DFT results

tetragonal Ca2HfTiO6 [P4/mcc] was studied in optB88-vdW, where its total-energy difference E − E(ordered I4/m) equals 10.90 meV atom⁻¹.
Within LC-ωPBE, orthorhombic AgRhGeS4 [Imma] is found to have a computed min. direct gap of 5.958 eV and a median energy of optical transitions of 9.657 eV.